| Crystal | Symmetry | Case | Functional | Ionization potential (IP) [eV] |
|---|---|---|---|---|
| (112)-oriented Cs₄Sb₂IBr₂Cl₉ surface | I-4m2 | - | r2SCAN | 5.28 |
| (100)-oriented PtSbS surface | P2₁3 | - | r2SCAN+rVV10 | 5.05 |
| BeCN2 | Pbcm | (001) surface | r2SCAN | 5.58 |
| (001)-oriented CrHfF₆ surface | I4/mmm | - | r2SCAN | 5.16 |
| (100)-oriented magnesium orthosilicate surface | Fd-3m | - | r2SCAN | 7.74 |
| Ca3(BO3)2 | R-3c | (0001) surface | r2SCAN | 5.46 |
| (110)-oriented Cr₂Se₂IBr surface | Imm2 | - | r2SCAN+rVV10 | 5.65 |
| (100)-oriented spinel nickel germanate surface | - | - | r2SCAN+U | 6.97 |
| (0001)-oriented germanium disulfide surface | P-3m1 | - | r2SCAN | 6.73 |
| NiAs-type MnO | P63/mmc | (11-24) surface | r2SCAN+U | 4.17 |
| (010)-oriented Cs₃SrPtBi surface | Pmn2₁ | - | r2SCAN | 2.33 |
| (02-1)-oriented Ra₄Bi₂O₉ surface | P-1 | - | r2SCAN | 3.57 |
| CsCuHfS3 | P21/m | (100) surface | r2SCAN | 1.21 |
| C9S | C2/m | (100) surface | r2SCAN+rVV10 | 4.55 |
| (210)-oriented tetragonal barium titanate surface | - | - | r2SCAN | 5.62 |
| (001)-oriented LaBiOSeS surface | P4/nmm | - | r2SCAN+rVV10 | 5.45 |
| (116)-oriented MgCd₂TeSe₂ surface | I-4m2 | - | r2SCAN+rVV10 | 5.91 |
| BeB2N2 | Pnnm | (101) surface | r2SCAN | 3.96 |
| (11-20)-oriented Ca₄RuO₆ surface | R-3c | - | r2SCAN | 2.84 |
| (010)-oriented LuCuO₃ surface | Pnma | - | r2SCAN+U | 6.33 |
| (130)-oriented Li₂NiO₂ surface | Cmc2₁ | - | r2SCAN+U | 4.02 |
| (001)-oriented Ge₄Se₃S surface | P-1 | - | r2SCAN+rVV10 | 5.03 |
| CuNi4O5 | C2/m | (101) surface | r2SCAN+U | 4.64 |
| (110)-oriented Ag₃Sn₂Ge₃P₆ surface | I-43m | - | r2SCAN | 5.10 |